r²SCAN gives ZrRuAl$_2$ (P4/mmm, tetragonal) a mean Bader charge (Zr) of 0.78 e, a mean Bader charge (Ru) of -2.82 e and a mean Bader charge (Al) of 1.02 e.
r2SCAN+U gives InGeWO$_6$ (P4$_2$nm, tetragonal) a net moment of 0.00 μB/atom.
r²SCAN gives AuSb$_2$P (Pmm2, orthorhombic) an electrons per atom (filled shells, Au 5d) of 9.6, a band centre from the Fermi level (filled shells, Au 5d) of -4.97 eV, an electrons per atom (filled shells, Sb 5s) of 1.8, a band centre from the Fermi level (filled shells, Sb 5s) of -9.22 eV, an electrons per atom (filled shells, Sb 5p) of 3.1 and a band centre from the Fermi level (filled shells, Sb 5p) of -3.71 eV.
r2SCAN+rVV10 gives Sr$_2$AlSnSe$_5$ (Cmc2$_1$, orthorhombic) a mean Bader charge (Sr) of 1.52 e, a mean Bader charge (Al) of 2.21 e, a mean Bader charge (Sn) of 1.10 e and a mean Bader charge (Se) of -1.27 e.